Calculated properties

TS2 for Ga–N cleavage in Ga(OH)2(H2O)-NHGa(OH)2(H2O) (GaN cluster model) by F⁻ in water (3 further explicit waters, etchant at 1 mol/L, a path on which the metal first binds the new group; at this point: Ga-N breaks) was studied in ωB97M-V/SMD//B3LYP-D4, where its WBI(Ga–N_leaving) equals 0.10, its IAO partial charge of the central Ga equals 1.36 e and its IAO partial charge of the leaving nitrogen atom equals -0.99 e.
The etch reaction HfF4(s) + 2 HNMe2(g) → HfF2(NMe2)2(g) + 2 HF(g) of HfF4 in its bulk form (C2/c) was studied in r²SCAN+rVV10, where its net reaction energy per atom removed equals 4.98 eV.
Within r²SCAN, Cr on Ga's site in wurtzite GaN (P63mc) is found to have a minimum Cr–N interatomic distance in charge state +3 of 1.76 Å, an off-centre displacement of the Cr atom at charge +3 of 0.02 Å, a minimum Cr–N interatomic distance in charge state +2 of 1.82 Å, an off-centre displacement of the Cr atom at charge +2 of 0.02 Å, a minimum Cr–N interatomic distance in charge state +1 of 1.88 Å and an off-centre displacement of the Cr atom at charge +1 of 0.03 Å.
the gas-phase ion-pair formation e⁻ + GeMeBr3 → GeBr3⁻ + CH3⁺ + e⁻ was studied in CCSD(T)//ωB97X-D3(BJ) (remark: not checked against measurements), where its 0 K thermochemical threshold energy equals 9.20 eV.